Simulation summary

formula & case & theory & remark & integrated IR absorption intensity per cell, polarised along the surface normal [km/mol] \\
\hline
α-cristobalite SiO₂(101) slab bearing 4.9 NH₂ per square nanometer of surface & band of the Si-N stretch of NH2 bonded to Si (mixed with the motion of the slab's own bonds; 4 modes per cell) at the reacting site after the step N-H* + HfCl4 → N-HfCl3* + HCl, 1.6 nm² supercell & r2SCAN+rVV10 & not checked against measurements; one of several forms of this termination; the product may have lower forms & 61 \\